We ran DFT-HSE06 on substitutional Tc on the Hf site in monoclinic HfO₂ (total magnetic moment 0 μB for q = +3 and 1 μB for q = +2) (remark: such values missed their lab check) and found that its Franck–Condon energy EFC in final charge state +3, from the ground-state geometry of initial charge state +2 is 0.82 eV, its dimensionless Huang–Rhys coupling constant S for the defect relaxing in charge state +3 from its charge +2 geometry is 20, its accepting-mode phonon energy ħΩ for charge state +3, along the +3/+2 configuration coordinate is 32 meV, its Franck–Condon energy EFC in final charge state +2, from the ground-state geometry of initial charge state +3 is 0.92 eV, its dimensionless Huang–Rhys coupling constant S for the defect relaxing in charge state +2 from its charge +3 geometry is 23 and its accepting-mode phonon energy ħΩ for charge state +2, along the +3/+2 configuration coordinate is 32 meV.